Computed values

With r2SCAN, we obtain for oxygen-vacancy–hydrogen complex near the interface of an amorphous ZrO2 film on amorphous Al2O3 (z = 5.2 Å into amorphous Al2O3, with z = 0 at interface 1) (remark: one site in one model; a metastable level in HSE06; the glass itself may hold the carrier; the passivant doesn't stay bonded at the defect; a nearby site is lower; a lower state of another sort isn't counted; includes a wider rearrangement of the stack; its depth differs with its charge; the same calculation in HSE06 missed its lab check) a transition level above valence band of amorphous ZrO2 (+3/+2) of 3.80 eV.